When LaMo2Si2C in P4/mmm is calculated with r2SCAN, the phonon-limited resistivity at 300 K along the best direction in r2SCAN is 48.98 μΩ cm, the ratio of the highest to the lowest resistivity by direction in r2SCAN is 1.10, the phonon-limited resistivity at 77 K by Ziman's formula in r2SCAN is 6.62 μΩ cm, the rise of the phonon-limited resistivity with temperature at 300 K in r2SCAN is 0.397 % per K, the Drude lifetime of the electrons at 300 K in r2SCAN is 6.9 fs and the plasma energy in r2SCAN is 3.75 eV.